{"compound": "ordered Hf₀.₅Zr₀.₅O₂", "space_group": "No. 7", "system": "Y-W pair (Y_Zr–W_Hf), polar orthorhombic phase, Hf and Zr in alternate (001) planes, charge -1, spin 1, about C1 symmetry, nucleus: Y with 8 O at 2.18 to 3.06 Å, part of the defect, 3.74 Å from the atom with the most spin", "method": "r2SCAN on HSE06 geometries", "net spin on the atom (in its Voronoi cell) [electrons]": 0.004}
{"compound": "BN (boron nitride)", "space_group": "No. 216", "system": "Fe atom occupying a B lattice site (Fe_B), charge 0, spin 5/2, about Td symmetry, nucleus: Fe with 4 N at 1.81 Å, part of the defect and with the most spin", "method": "HSE", "net spin on the atom (in its Voronoi cell) [electrons]": 3.939, "net s spin on the atom (in its PAW sphere) [electrons]": 0.016, "net p spin on the atom (in its PAW sphere) [electrons]": 0.186, "net d spin on the atom (in its PAW sphere) [electrons]": 3.688}
{"compound": "4H-carborundum", "system": "Ag atom occupying a Si lattice site (Ag_Si), 4H polytype, charge -2, spin 1/2, on the hexagonal site of Si, about C1 symmetry, nucleus: Si with 4 C at 1.81 to 1.90 Å, 1.81 Å from the atom with the most spin, mean of 2 alike", "method": "PBEsol on HSE06 geometries", "net spin on the atom (in its Voronoi cell) [electrons]": 0.005}
{"compound": "HfO2", "space_group": "Pca21", "system": "Ti on Hf's site, charge +1, spin 1/2, about C1 symmetry, nucleus: Hf with 7 O at 2.02 to 2.22 Å, 3.16 Å from the atom with the most spin", "method": "PBEsol on HSE06 geometries", "remark": "a lower, rearranged state exists; the electron may be partly the host's own", "net spin on the atom (in its Voronoi cell) [electrons]": -0.004}
{"compound": "rutile tin(IV) oxide", "system": "Nb-Al pair (Nb_Sn–Al_Sn), charge +1, spin 1/2, about Cs symmetry, nucleus: Sn with 6 O at 2.05 to 2.10 Å, 4.63 Å from the atom with the most spin, mean of 2 alike", "method": "HSE", "net spin on the atom (in its Voronoi cell) [electrons]": 0.000, "net s spin on the atom (in its PAW sphere) [electrons]": -0.001, "net d spin on the atom (in its PAW sphere) [electrons]": 0.001}
{"compound": "hexagonal lanthanum sesquioxide", "space_group": "No. 164", "system": "Ni atom occupying a La lattice site (Ni_La), charge -1, spin 1, about C3v symmetry, nucleus: La with 7 O at 2.35 to 2.82 Å, 5.38 Å from the atom with the most spin", "method": "PBEsol on HSE06 geometries", "net spin on the atom (in its Voronoi cell) [electrons]": 0.003}
{"compound": "monoclinic ZrO2", "space_group": "P21/c", "system": "Ca on Zr's site next to Ta on Zr's site, charge -2, spin 1/2, about C1 symmetry, nucleus: Ta with 7 O at 1.97 to 2.25 Å, part of the defect and with the most spin", "method": "r2SCAN on HSE06 geometries", "net spin on the atom (in its Voronoi cell) [electrons]": 0.572}
{"compound": "diamond cubic elemental silicon", "system": "Te-Au pair (Te_Si–Au_Si), charge +1, spin 1, about C3v symmetry, nucleus: Au with 3 Si at 2.40 Å and 1 Te at 2.74 Å, part of the defect and with the most spin", "method": "DD-PBE0 on HSE06 geometries", "remark": "the ground state is unsure", "net spin on the atom (in its Voronoi cell) [electrons]": 0.333}
{"compound": "alpha-aluminum(III) oxide", "system": "F-Ca pair (F_O–Ca_Al), charge -1, spin 1/2, about C1 symmetry, nucleus: F with 1 Al at 1.72 Å and 1 Ca at 2.09 Å, part of the defect, 2.66 Å from the atom with the most spin", "method": "r2SCAN on HSE06 geometries", "remark": "this charge is never the stable one", "net spin on the atom (in its Voronoi cell) [electrons]": 0.134}
{"compound": "β-trisilicon tetranitride", "system": "Tc atom occupying a Si lattice site (Tc_Si), charge +1, spin 1, about Cs symmetry, nucleus: Si with 4 N at 1.72 to 1.76 Å, 3.23 Å from the atom with the most spin, mean of 2 alike", "method": "HSE", "net spin on the atom (in its Voronoi cell) [electrons]": 0.011, "net s spin on the atom (in its PAW sphere) [electrons]": 0.002, "net p spin on the atom (in its PAW sphere) [electrons]": 0.005, "net d spin on the atom (in its PAW sphere) [electrons]": 0.003}
{"compound": "Si2N2O", "space_group": "Cmc21", "system": "Al on Si's site next to Al on Si's site, charge 0, spin 1, about C1 symmetry, nucleus: Si with 1 O at 1.61 Å and 3 N at 1.71 to 1.73 Å, 1.73 Å from the atom with the most spin", "method": "DD-PBE0 on HSE06 geometries", "net spin on the atom (in its Voronoi cell) [electrons]": 0.004}
{"compound": "zinc-blende indium monophosphide", "space_group": "No. 216", "system": "O-O pair (O_P–O_P), charge +1, spin 1/2, about Cs symmetry, nucleus: P with 4 In at 2.56 to 2.57 Å, 6.65 Å from the atom with the most spin, mean of 2 alike", "method": "PBEsol on HSE06 geometries", "remark": "this charge is never the stable one", "net spin on the atom (in its Voronoi cell) [electrons]": 0.013}